Q: What does r²SCAN+rVV10 give for non-crystalline HfScO<sub>x</sub> (Hf:Sc = 53:47) (remark: a learned potential made the glass)?
A: The vibrational specific heat (harmonic, T = 500 K) is 0.429 J g⁻¹ K⁻¹ and the vibrational specific heat (harmonic, T = 600 K) is 0.443 J g⁻¹ K⁻¹.

Task: estimate the r²SCAN+rVV10 result for non-crystalline silicon (density 2.262 g/cm³) (remark: a learned potential made the glass).
Answer: vibrational specific heat (harmonic, T = 100 K) 0.295 J g⁻¹ K⁻¹, vibrational specific heat (harmonic, T = 150 K) 0.463 J g⁻¹ K⁻¹, vibrational specific heat (harmonic, T = 200 K) 0.585 J g⁻¹ K⁻¹, vibrational specific heat (harmonic, T = 250 K) 0.668 J g⁻¹ K⁻¹, vibrational specific heat (harmonic, T = 300 K) 0.723 J g⁻¹ K⁻¹ and vibrational specific heat (harmonic, T = 400 K) 0.787 J g⁻¹ K⁻¹

Q: What does r²SCAN+rVV10 give for non-crystalline TiNbHfO<sub>x</sub> (Ti:Nb:Hf = 69:19:12) (remark: a learned potential made the glass)?
A: The vibrational specific heat (harmonic, T = 100 K) is 0.199 J g⁻¹ K⁻¹, the vibrational specific heat (harmonic, T = 150 K) is 0.318 J g⁻¹ K⁻¹, the vibrational specific heat (harmonic, T = 200 K) is 0.411 J g⁻¹ K⁻¹, the vibrational specific heat (harmonic, T = 250 K) is 0.482 J g⁻¹ K⁻¹, the vibrational specific heat (harmonic, T = 300 K) is 0.535 J g⁻¹ K⁻¹ and the vibrational specific heat (harmonic, T = 400 K) is 0.603 J g⁻¹ K⁻¹.

Task: estimate the r²SCAN+rVV10 result for non-crystalline GeSiBiO<sub>x</sub> (Ge:Si:Bi = 72:15:13) (remark: a learned potential made the glass; the cells have voids).
Answer: vibrational specific heat (harmonic, T = 500 K) 0.544 J g⁻¹ K⁻¹ and vibrational specific heat (harmonic, T = 600 K) 0.569 J g⁻¹ K⁻¹

Task: estimate the r²SCAN+rVV10 result for non-crystalline Ge–Sb–Se (7 at.% Ge, 32 at.% Sb and 61 at.% Se) (remark: a learned potential made the glass).
Answer: vibrational specific heat (harmonic, T = 100 K) 0.202 J g⁻¹ K⁻¹, vibrational specific heat (harmonic, T = 150 K) 0.234 J g⁻¹ K⁻¹, vibrational specific heat (harmonic, T = 200 K) 0.248 J g⁻¹ K⁻¹, vibrational specific heat (harmonic, T = 250 K) 0.256 J g⁻¹ K⁻¹, vibrational specific heat (harmonic, T = 300 K) 0.260 J g⁻¹ K⁻¹ and vibrational specific heat (harmonic, T = 400 K) 0.264 J g⁻¹ K⁻¹

Task: estimate the r²SCAN+rVV10 result for amorphous Al50Hf50 oxide (remark: a learned potential made the glass).
Answer: vibrational specific heat (harmonic, T = 500 K) 0.454 J g⁻¹ K⁻¹ and vibrational specific heat (harmonic, T = 600 K) 0.473 J g⁻¹ K⁻¹

Q: What does r²SCAN+rVV10 give for amorphous Sb11Te59Se30 (remark: a learned potential made the glass)?
A: The vibrational specific heat (harmonic, T = 100 K) is 0.183 J g⁻¹ K⁻¹, the vibrational specific heat (harmonic, T = 150 K) is 0.202 J g⁻¹ K⁻¹, the vibrational specific heat (harmonic, T = 200 K) is 0.210 J g⁻¹ K⁻¹, the vibrational specific heat (harmonic, T = 250 K) is 0.214 J g⁻¹ K⁻¹, the vibrational specific heat (harmonic, T = 300 K) is 0.216 J g⁻¹ K⁻¹ and the vibrational specific heat (harmonic, T = 400 K) is 0.219 J g⁻¹ K⁻¹.

Task: estimate the r²SCAN+rVV10 result for non-crystalline ZnSiO<sub>x</sub> (Zn:Si = 73:27) (remark: a learned potential made the glass).
Answer: vibrational specific heat (harmonic, T = 100 K) 0.251 J g⁻¹ K⁻¹, vibrational specific heat (harmonic, T = 150 K) 0.356 J g⁻¹ K⁻¹, vibrational specific heat (harmonic, T = 200 K) 0.436 J g⁻¹ K⁻¹, vibrational specific heat (harmonic, T = 250 K) 0.498 J g⁻¹ K⁻¹, vibrational specific heat (harmonic, T = 300 K) 0.546 J g⁻¹ K⁻¹ and vibrational specific heat (harmonic, T = 400 K) 0.611 J g⁻¹ K⁻¹

Task: estimate the r²SCAN+rVV10 result for non-crystalline Si-Al-Y-B-O-N (cation ratio Si:Al:Y:B = 54:26:14:6, N/(N+O) = 0.45) (remark: a learned potential made the glass).
Answer: vibrational specific heat (harmonic, T = 500 K) 0.857 J g⁻¹ K⁻¹ and vibrational specific heat (harmonic, T = 600 K) 0.911 J g⁻¹ K⁻¹

Q: What does r²SCAN+rVV10 give for non-crystalline SiBAlO<sub>x</sub> (Si:B:Al = 62:31:7) (remark: a learned potential made the glass)?
A: The vibrational specific heat (harmonic, T = 100 K) is 0.284 J g⁻¹ K⁻¹, the vibrational specific heat (harmonic, T = 150 K) is 0.435 J g⁻¹ K⁻¹, the vibrational specific heat (harmonic, T = 200 K) is 0.565 J g⁻¹ K⁻¹, the vibrational specific heat (harmonic, T = 250 K) is 0.677 J g⁻¹ K⁻¹, the vibrational specific heat (harmonic, T = 300 K) is 0.773 J g⁻¹ K⁻¹ and the vibrational specific heat (harmonic, T = 400 K) is 0.924 J g⁻¹ K⁻¹.

Q: What does r²SCAN+rVV10 give for non-crystalline TaYAlO<sub>x</sub> (Ta:Y:Al = 59:22:19) (remark: a learned potential made the glass)?
A: The vibrational specific heat (harmonic, T = 500 K) is 0.409 J g⁻¹ K⁻¹ and the vibrational specific heat (harmonic, T = 600 K) is 0.424 J g⁻¹ K⁻¹.

Task: estimate the r²SCAN+rVV10 result for non-crystalline HfTiZnO<sub>x</sub> (Hf:Ti:Zn = 67:27:6) (remark: a learned potential made the glass).
Answer: vibrational specific heat (harmonic, T = 100 K) 0.135 J g⁻¹ K⁻¹, vibrational specific heat (harmonic, T = 150 K) 0.203 J g⁻¹ K⁻¹, vibrational specific heat (harmonic, T = 200 K) 0.258 J g⁻¹ K⁻¹, vibrational specific heat (harmonic, T = 250 K) 0.298 J g⁻¹ K⁻¹, vibrational specific heat (harmonic, T = 300 K) 0.328 J g⁻¹ K⁻¹ and vibrational specific heat (harmonic, T = 400 K) 0.367 J g⁻¹ K⁻¹

Q: What does r²SCAN+rVV10 give for amorphous La77Lu23 oxide (remark: a learned potential made the glass)?
A: The vibrational specific heat (harmonic, T = 500 K) is 0.343 J g⁻¹ K⁻¹ and the vibrational specific heat (harmonic, T = 600 K) is 0.349 J g⁻¹ K⁻¹.

Q: What does r²SCAN+rVV10 give for amorphous Ta68Si13Ti13Ga6 oxide (remark: a learned potential made the glass)?
A: The vibrational specific heat (harmonic, T = 100 K) is 0.143 J g⁻¹ K⁻¹, the vibrational specific heat (harmonic, T = 150 K) is 0.212 J g⁻¹ K⁻¹, the vibrational specific heat (harmonic, T = 200 K) is 0.266 J g⁻¹ K⁻¹, the vibrational specific heat (harmonic, T = 250 K) is 0.308 J g⁻¹ K⁻¹, the vibrational specific heat (harmonic, T = 300 K) is 0.340 J g⁻¹ K⁻¹ and the vibrational specific heat (harmonic, T = 400 K) is 0.384 J g⁻¹ K⁻¹.

Q: What does r²SCAN+rVV10 give for non-crystalline BiSiNbO<sub>x</sub> (Bi:Si:Nb = 69:16:15) (remark: a learned potential made the glass)?
A: The vibrational specific heat (harmonic, T = 100 K) is 0.144 J g⁻¹ K⁻¹, the vibrational specific heat (harmonic, T = 150 K) is 0.194 J g⁻¹ K⁻¹, the vibrational specific heat (harmonic, T = 200 K) is 0.232 J g⁻¹ K⁻¹, the vibrational specific heat (harmonic, T = 250 K) is 0.259 J g⁻¹ K⁻¹, the vibrational specific heat (harmonic, T = 300 K) is 0.280 J g⁻¹ K⁻¹ and the vibrational specific heat (harmonic, T = 400 K) is 0.306 J g⁻¹ K⁻¹.

Task: estimate the r²SCAN+rVV10 result for non-crystalline ZrBiTiO<sub>x</sub> (Zr:Bi:Ti = 86:9:5) (remark: a learned potential made the glass).
Answer: vibrational specific heat (harmonic, T = 500 K) 0.506 J g⁻¹ K⁻¹ and vibrational specific heat (harmonic, T = 600 K) 0.523 J g⁻¹ K⁻¹